First-principles data

DFT-PBE predicts that NbSiC2 (P63mc) has a density of 4.850 g cm⁻³, an average nearest-neighbour interatomic distance of 1.968 Å, a length of lattice vector a of 3.208 Å, a lattice parameter c of 11.14 Å and an avg. NN distance at the Nb site (4 neighbors) of 2.084 Å.